Calculated properties

Task: estimate the mBEEF result for In2AlGa5Sb2As6 (Fmm2, #42).
Answer: enthalpy of formation -0.33 eV atom⁻¹

Q: What does WC give for Bi3ScO6 (bismuth scandium oxide) (R-3, #148) (remark: doubtful: it includes the strain energy of another functional's geometry)?
A: The enthalpy of formation is -1.81 eV atom⁻¹.

Task: estimate the PET-MAD-S 1.6 (machine-learned potential) result for Zr2Ti4TaMoGe4 (I4mm, #107).
Answer: enthalpy of formation -0.57 eV atom⁻¹

Task: estimate the SevenNet-0 (machine-learned potential) result for Li2SiS3 (Cc, #9).
Answer: enthalpy of formation -1.06 eV atom⁻¹

Q: What does DFT-LDA give for intermetallic VMo (Fd-3m, #227) (remark: doubtful: it includes the strain energy of another functional's geometry)?
A: The enthalpy of formation is -0.09 eV atom⁻¹.

Task: estimate the r2SCAN meta-GGA result for intermetallic CoCu2Al4 (Cm, #8).
Answer: enthalpy of formation -0.18 eV atom⁻¹

Q: What does DFT-LDA give for ordered Sr1.5Ca0.5Zn (P4mm, #99) (remark: doubtful: it includes the strain energy of another functional's geometry)?
A: The enthalpy of formation is 0.01 eV atom⁻¹.

Q: What does HSE06 hybrid DFT give for Li2CaAg2As2 (lithium calcium silver arsenide) (R-3m, #166) (remark: doubtful: it includes the strain energy of another functional's geometry)?
A: The enthalpy of formation is -0.70 eV atom⁻¹.

Task: estimate the DFT-LDA result for K2MgZrSe4 (potassium magnesium zirconium selenide) (P2/m, #10) (remark: doubtful: it includes the strain energy of another functional's geometry).
Answer: enthalpy of formation -1.35 eV atom⁻¹

Q: What does GGA-PBEsol give for Sn4Ge3C (P-43m, #215)?
A: The enthalpy of formation is 0.35 eV atom⁻¹.

Q: What does r²SCAN+D3(BJ) give for Al2Se5 (aluminum selenide) (C2/m, #12)?
A: The enthalpy of formation is -0.67 eV atom⁻¹.

Task: estimate the r2SCAN meta-GGA result for KPbF2Br (Cmcm, #63).
Answer: enthalpy of formation -2.39 eV atom⁻¹

Q: What does SCAN give for Au2AgSn4 (R-3m) (remark: doubtful: it includes the strain energy of another functional's geometry)?
A: The enthalpy of formation is -0.11 eV atom⁻¹.

Q: What does r2SCAN meta-GGA give for In3GaAs4 (P3m1)?
A: The enthalpy of formation is -0.37 eV atom⁻¹.

Q: What does r2SCAN meta-GGA give for intermetallic Ca3MgIn (Cmcm, #63)?
A: The enthalpy of formation is -0.30 eV atom⁻¹.

Task: estimate the r2SCAN meta-GGA result for intermetallic Zr2Sn (I4/mmm, #139).
Answer: enthalpy of formation -0.47 eV atom⁻¹

Task: estimate the WC result for Mg2GaAl2InO8 (Cm) (remark: doubtful: it includes the strain energy of another functional's geometry).
Answer: enthalpy of formation -2.51 eV atom⁻¹

Task: estimate the r2SCAN meta-GGA result for LaY3Po4 (Pm-3m, #221).
Answer: enthalpy of formation -1.20 eV atom⁻¹

Q: What does HSE06 hybrid DFT give for ScNbCo2Sb2 (scandium niobium cobalt antimonide) (Pmn21, #31)?
A: The enthalpy of formation is -0.58 eV atom⁻¹.

Task: estimate the GGA-PBEsol result for intermetallic FeCo6Ga5 (Cmmm, #65).
Answer: enthalpy of formation -0.29 eV atom⁻¹

Task: estimate the GGA-PBEsol result for intermetallic AlRh7Ni6Ag2 (I-42m, #121).
Answer: enthalpy of formation 0.00 eV atom⁻¹

Q: What does r²SCAN+rVV10 give for HfNi2Te3 (hafnium nickel telluride) (C2/m, #12) (remark: doubtful: it includes the strain energy of another functional's geometry)?
A: The enthalpy of formation is -0.50 eV atom⁻¹.

Q: What does GGA-PBEsol give for intermetallic Mg2PdAu8 (C2/m, #12)?
A: The enthalpy of formation is -0.34 eV atom⁻¹.

Q: What does PET-OMAD-S (machine-learned potential) give for TaSn2S6 (tantalum tin sulfide) (C2/m, #12) (remark: doubtful: it includes the strain energy of another functional's geometry)?
A: The enthalpy of formation is -0.61 eV atom⁻¹.